DFT results

Q: What does PBEsol ΔSCF on r2SCAN+rVV10 geometries give for an O atom (in OH; bonded to H, and to Si of the surface; accepting an H bond from O) of reacted O3 (split into OH (with H from the slab, on Si) and HO2 (with H from the slab, on Si)) on α-cristobalite SiO2(101) with 4.9 Si-H per nm² (coverage 0.61 per nm²) (remark: not checked against measurements; other products may be lower)?
A: The O 1s binding energy shift relative to O bonded to O in gas-phase O<sub>3</sub> is -3.10 eV.

Task: estimate the LAK ΔSCF on r2SCAN geometries result for an O atom (neighbours Zn at 1.98 Å (which has 5 O), Zn at 2.03 Å (4 O), In at 2.18 Å (6 O), In at 2.25 Å (6 O)) in a-In–Ga–Zn–O with cation ratio In:Ga:Zn = 5:1:6 (no defects, quench #7) (remark: not checked against measurements; a learned potential made the glass).
Answer: oxygen 1s core-level binding energy minus its mean value in the film without defects -0.07 eV

Q: What does HSE06 ΔSCF on r2SCAN geometries give for an O atom (neighbours Ga at 1.88 Å (which has 4 O), In at 2.27 Å (5 O), In at 2.28 Å (6 O), In at 2.30 Å (6 O)) in amorphous In-Ga mixed oxide with a molar In-to-Ga ratio of 2:1 (no defects, quench #5) (remark: not checked against measurements; a learned potential made the glass)?
A: The oxygen 1s core-level binding energy minus its mean value in the film without defects is 0.49 eV.

Q: What does HSE06 ΔSCF on r2SCAN geometries give for the O atom (of those within 4 Å) whose 1s level changes most at an O vacancy (charge 0) in a-In–Ga–Zn–O with cation ratio In:Ga:Zn = 1:1:4 (remark: not checked against measurements; a learned potential made the glass; some sites may ionize in a larger cell; some sites include a lasting rearrangement of the glass)?
A: The O 1s core-level shift (CLS) averaged over the 3 sites with 1 In, 1 Ga and 2 Zn as bonded neighbours, referenced to the mean O binding energy in the defect-free film is 0.09 eV and the average O 1s chemical shift for oxygen bonded to 4 Zn (5 sites, relative to the mean oxygen binding energy in the defect-free film) is -0.05 eV.

Task: estimate the HSE06 ΔSCF on r2SCAN geometries result for an O atom (neighbours In at 2.02 Å (which has 4 O), In at 2.10 Å (5 O), In at 2.12 Å (6 O); 3.16 Å from the defect) at an O vacancy (charge +2; the missing O was bonded to 2 In and 1 Ga; nearest metals Ga at 2.1 Å, In at 2.5 Å, In at 2.7 Å, In at 3.1 Å and In at 3.2 Å) in amorphous In-Ga mixed oxide with a molar In-to-Ga ratio of 3:1 (remark: not checked against measurements; a learned potential made the glass; without the cell's charged background, about 0.2 eV higher per unit of positive charge).
Answer: oxygen 1s core-level binding energy minus its mean value in the film without defects -0.36 eV

Q: What does r2SCAN ΔSCF give for an O atom (of a hydroxyl; neighbours Ga at 2.03 Å (which has 4 O), Ga at 2.10 Å (5 O), Zn at 2.36 Å (5 O); H at 0.981 Å; 0.98 Å from the defect) at interstitial H (charge +1; as a hydroxyl; nearest metals Ga at 2.4 Å, Ga at 2.4 Å, Ga at 2.5 Å, Ga at 2.9 Å and Zn at 3.1 Å) in amorphous Ga-Zn mixed oxide with a molar Ga-to-Zn ratio of 5:1 (remark: a learned potential made the glass; without the cell's charged background, about 0.2 eV higher per unit of positive charge)?
A: The oxygen 1s core-level binding energy minus its mean value in the film without defects is 1.33 eV.

Q: What does r2SCAN ΔSCF give for an O atom (neighbours Ga at 1.82 Å (which has 4 O), Ga at 1.85 Å (4 O), Zn at 2.02 Å (5 O)) in a-In–Ga–Zn–O with cation ratio In:Ga:Zn = 1:4:1 (no defects, quench #6) (remark: not checked against measurements; a learned potential made the glass)?
A: The oxygen 1s core-level binding energy minus its mean value in the film without defects is -0.30 eV.

Task: estimate the HSE06 ΔSCF result for an O atom (bonded to 1 Si at 1.64 Å, 1 Hf at 2.16 Å and 1 Zr at 2.21 Å; 3.0 Å from the defect's centre; 0.1 Å into the orthorhombic Hf0.5Zr0.5O2 from the interface) at an O vacancy with added H (charge +1; 0.8 Å into the orthorhombic Hf0.5Zr0.5O2 from the interface) in a stack of o-Hf<sub>0.5</sub>Zr<sub>0.5</sub>O<sub>2</sub>(100) on a-SiO<sub>2</sub> (remark: atoms' shifts narrowly missed their lab check; one small model of the interface; the alloy is an ordered stand-in).
Answer: O 1s BE shift vs. the same atom without the defect 0.36 eV

Task: estimate the PBEsol ΔSCF on HSE06 geometries result for an O atom (bonded to 1 Si at 1.62 Å and 2 In at 2.04 to 2.36 Å; 3.1 Å from the defect's centre; 0.5 Å into the amorphous InGaZnO4 from the interface) at an O vacancy with added 2 H (charge +2; 1.1 Å into the amorphous SiO2 from the interface) in a stack of atomistic model 2 of the all-amorphous SiO<sub>2</sub>-on-InGaZnO<sub>4</sub> stack (remark: atoms' shifts narrowly missed their lab check; one small model of the interface).
Answer: O 1s BE shift vs. the same atom without the defect 0.91 eV, initial-state term of ΔE<sub>B</sub>(O 1s) relative to the same atom in the defect-free model 0.97 eV and contribution of final-state screening to the oxygen 1s XPS shift compared with the same atom without the defect -0.06 eV

Task: estimate the PBEsol ΔSCF on HSE06 geometries result for an added O atom (bonded to 1 Si at 1.60 Å and 1 Hf at 2.08 Å with an angle of 162°; 0.6 Å into the amorphous HfO2 from the interface) at a Si dangling bond (backed by three Si) with added O (charge -1; 0.1 Å into the amorphous HfO2 from the interface) in a stack of HfO<sub>2</sub> on (001)-oriented Si (remark: atoms' shifts narrowly missed their lab check; one small model of the interface).
Answer: O 1s core-level shift with respect to the mean binding energy in the interior of a-HfO<sub>2</sub> without the defect -0.99 eV, O 1s initial-state shift with respect to the average binding energy in the interior of the amorphous HfO<sub>2</sub> without the defect -0.80 eV and core-hole relaxation contribution to the O 1s chemical shift vs. the defect-free a-HfO<sub>2</sub> interior average -0.19 eV

Task: estimate the r2SCAN ΔSCF on HSE06 geometries result for an O atom (bonded to 1 Si at 1.60 Å and 1 Sb at 2.01 Å with an angle of 112°; bonded to the added Sb; 2.9 Å into the amorphous SiO2 from the interface at the Si face (0001) of 4H-SiC) at a Si dangling bond (backed by three O) with Sb in place of the Si (charge 0; 4.8 Å into the amorphous SiO2 from the interface at the Si face (0001) of 4H-SiC) in a stack of SiO<sub>2</sub> on the {0001} faces of 4H-SiC (remark: atoms' shifts narrowly missed their lab check; one small model of the interface).
Answer: O 1s BE shift vs. the same atom without the defect -1.00 eV

Q: What does LAK ΔSCF on r2SCAN geometries give for an O atom (bonded to 1 Si at 1.62 Å, 1 Al at 1.82 Å and 1 Ti at 2.23 Å; bonded to the added Al; 2.2 Å into the amorphous SiO2 from the electrode's outer plane) at Al on N's site (2.0 Å into the amorphous SiO2 from the electrode's outer plane) in a stack of amorphous SiO2 between TiN(001) electrodes with 1.7 more O per nm² (remark: atoms' shifts narrowly missed their lab check; one small model of the interface; atoms move off their sites; the shift's zero is unsure by a few tenths of an eV)?
A: The O 1s core-level shift (CLS) referenced to the average binding energy 3 to 5.5 Å from the metal in amorphous SiO<sub>2</sub> with the defect absent is -0.79 eV.